Calculated properties

Calculations on Sr2PbTiO6 (P4mm) with HSE06 hybrid DFT yield a theoretical VBM–CBM gap of 2.16 eV. With PET-MAD-S 1.6 (machine-learned potential), we obtain for K2MgBr2Cl2 (I4/mmm) a cell volume per atom of 29.0 Å³/atom.